crystal  space group  theory  heat of formation [eV/atom]
Mn5Si4O14  P-1, #2  r²SCAN+U  -2.56
CaLaPd  P21/c  DFT-r2SCAN  -0.51
Ti2Pt2GaAl  P-6m2  DFT-r2SCAN  -0.94
BaAuSnTe3  P21/m, #11  r²SCAN+rVV10  -0.76
Ti2OsPtSb2  I-42d, #122  DFT-r2SCAN  -0.77
Y2MgCu16  R3m  DFT-r2SCAN  -0.13
ScCu4Zn8  I4/mmm, #139  DFT-r2SCAN  -0.20
ZrP2O6F2  P-3m1  r²SCAN+rVV10  -2.98